DFT results

Q: What does HSE give for Mg2AlGa3S4Se4 (P1)?
A: The computed band gap is 3.4 eV.

Task: estimate the HSE result for Cd4As7P (P1).
Answer: computed band gap 1.7 eV

Task: estimate the OFR2 result for Ba2NiPd3P8 (P-4m2).
Answer: computed band gap 0.0 eV

Task: estimate the GGA-PBEsol result for Hf3Zr2CN4(1 1 0) surface (I4mm) (4.5 Å film).
Answer: computed band gap 0.0 eV

Task: estimate the DFT-LDA result for CoNiSi2(1 0 0) surface (P2_1) (8.8 Å film).
Answer: computed band gap 0.0 eV

Q: What does HSEsol+SOC give for BaO3(0 1 0) surface (Aea2) (7.1 Å film)?
A: The computed band gap is 4.4 eV.

Q: What does HSE give for Pb3S2Se(0 1 0) surface (P2_1/m) (6.3 Å film)?
A: The computed band gap is 1.2 eV.

Task: estimate the LAK result for GaAlSb2 (Pmn21).
Answer: computed band gap 0.9 eV

Q: What does r²SCAN give for Al2GeSe (Pmmm)?
A: The computed band gap is 0.0 eV.

In the lab, Po (Pm-3m) shows a band gap of 0 eV (metallic, no gap).
Q: What does HSE give for Po (Pm-3m)?
A: The computed band gap is 0.0 eV.

Task: estimate the HISS result for MgCoAs (Pnma).
Answer: computed band gap 0.0 eV

Task: estimate the GGA-PBEsol result for a slab model of the (11-20) surface of Ba6Pd2Zn (about 8 Å thick (on the ordered crystal's own axes), with La for the outermost Ba).
Answer: computed band gap 0.0 eV

Task: estimate the GGA-PBEsol result for vanadium tetraphosphide (C2/c).
Answer: computed band gap 0.0 eV

Task: estimate the mTASK result for delta-Al3Ni2 (P-3m1).
Answer: computed band gap 0.0 eV

Q: What does HSE give for KCdBiCl6(11-20) surface (P312) (3.5 Å film)?
A: The computed band gap is 4.0 eV.

Q: What does HSE give for FeCo4(1 1 0) surface (I4/m) (4.4 Å film)?
A: The computed band gap is 0.0 eV.

Q: What does HSE12s give for RhCu2 (P-3m1)?
A: The computed band gap is 0.0 eV.

Task: estimate the HISS result for TiNb2Mo(1 1 0) surface (Fm-3m) (9.1 Å film).
Answer: computed band gap 0.0 eV

Task: estimate the GGA-PBEsol result for ordered AlP0.4As0.6 (Imm2).
Answer: computed band gap 1.2 eV

Task: estimate the HSE result for PtCu2Al2(11-20) surface (P3m1) (4.1 Å film).
Answer: computed band gap 0.0 eV

Task: estimate the HSE03 result for ScRhAs (P-62m).
Answer: computed band gap 0.0 eV

Q: What does HSE give for CaGeSeO6(11-20) surface (P312) (7.3 Å film)?
A: The computed band gap is 4.1 eV.

Q: What does HSE give for the (11-20) surface of GaAl3As2Sb2 (P3m1) (8.3 Å film)?
A: The computed band gap is 1.9 eV.

Task: estimate the evGW0@r2SCAN result for ordered Mg2Si0.75Ge0.25 (Pm-3m).
Answer: computed band gap 0.5 eV